Computed values

When C15 SrPt₂ (compare: elements) is calculated with PBEsol, the V_PBEsol is 19.43 Å³ per atom and the PBEsol formation energy is -0.842 eV per atom.

When YCoGa [#62] (compare: mixture) is calculated with PBEsol, the V_PBEsol is 17.05 Å³ per atom, the PBEsol formation energy is -0.525 eV per atom and the largest atomic magnetic moment calculated with the PBEsol functional is 0.00 Bohr magnetons.

In the lab, CrAl3 (phase not stated) shows a formation enthalpy of -12 kcal/mol (298 K). When CrAl₃ [#139] (compare: mixture) is calculated with PBEsol, the V_PBEsol is 14.14 Å³ per atom, the PBEsol formation energy is -0.132 eV per atom and the largest atomic magnetic moment calculated with the PBEsol functional is 1.72 Bohr magnetons.

We ran PBEsol on BaAg2Al3 [P6/mmm] (compare: elements) and found that its V_PBEsol is 20.89 Å³ per atom and its PBEsol formation energy is -0.277 eV per atom.